Calculated properties

With r²SCAN+rVV10, we obtain for SmLa₂Rb₃S₆ [#12] an a-axis hole mass mh,a of 0.97 mₑ, a mh* along b of 0.98 mₑ and an effective mass of holes along c* of 4.1 mₑ.
With DFT (r2SCAN), we obtain for GaPtFeTi [#216] a number of 3d electrons per titanium atom in filled states of 2.9, a mean energy of the filled titanium 3d states measured from the Fermi level of -2.43 eV, a number of 3d electrons per iron atom in filled states of 6.9, a mean energy of the filled iron 3d states measured from the Fermi level of -1.77 eV, a number of 5d electrons per platinum atom in filled states of 8.9 and a mean energy of the filled platinum 5d states measured from the Fermi level of -4.48 eV.
Calculations on Ga₃PtZr₄ [#25] with DFT (r2SCAN) yield an interband ε2 at 0.5 eV of 57, an interband ε2 at 0.75 eV of 64, an interband ε2 at 1 eV of 45, an interband ε2 at 1.25 eV of 27, an interband ε2 at 1.5 eV of 20 and an interband ε2 at 2 eV of 16.
With DFT (r2SCAN), we obtain for SrFe2AsP [I4mm] a calculated band gap Eg of 0.00 eV.
With DFT (r2SCAN), we obtain for Zr4O5N2 [P1] an elastic constant C11 of 356 GPa, an elastic constant C12 of 164 GPa, an elastic constant C13 of 158 GPa, an elastic constant C22 of 375 GPa, an elastic constant C23 of 136 GPa and an elastic constant C33 of 369 GPa.
Calculations on Nd₂MoO₁₀Se₂ [#2] with DFT (r2SCAN) (remark: 4f levels left out) yield an energy above the hull (EAH) of 0.0 meV/atom and a ρ of 5.32 g/cm³.
With r²SCAN+rVV10, we obtain for chlorine monofluoride [#14] a DOS effective mass md* of the conduction band of 0.97 mₑ, a conduction band effective density of states Nc at 300 K of 2.4e+19 cm⁻³, an energy separation to the next conduction band of 0.60 eV, an effective hole mass of 4.3 mₑ, a valence band DOS mass of 7.2 mₑ and a hole effective density of states (Nv) at 300 K of 4.9e+20 cm⁻³.
Calculations on Bi₂LaK₃O₆ [#164] with r²SCAN shifted to the HSE06 gap yield a direct absorption onset at α = 1 μm⁻¹ of 4.39 eV, a calculated onset–gap separation (E_onset − E_gap) of 0.22 eV, a direct absorption onset at α = 10 μm⁻¹ of 4.46 eV, a linear absorption coefficient (direct transitions, 589 nm) of 0.00 per μm and a photovoltaic efficiency limit of a 0.5 μm film from direct optical transitions of 0.0 %.
Calculations on the 121Sb Mössbauer spectrum of HgSb₂S₄ [#12] with r²SCAN+rVV10 yield a site-averaged isomer shift δIS (rel. to InSb) of -6.68 mm/s.
With DFT (r2SCAN), we obtain for AlMg₃Sb₃ [#62] a mh* along b of 0.13 mₑ, a hole mass parallel to the c-axis of 1.0 mₑ and an a-axis hole mass mh,a of 1.6 mₑ.
With DFT (r2SCAN), we obtain for Ga₃Au₄PdLa₂ [#115] a mean Bader basin volume V_Bader of La of 22.4 Å3, a mean Bader basin volume V_Bader of Pd of 19.8 Å3, a mean Bader basin volume V_Bader of Au of 24.5 Å3 and a mean Bader basin volume V_Bader of Ga of 15.6 Å3.
With DFT (r2SCAN), we obtain for Sc₂P₃N₇ [#113] an energy separation between the two highest valence bands of 0.00 eV.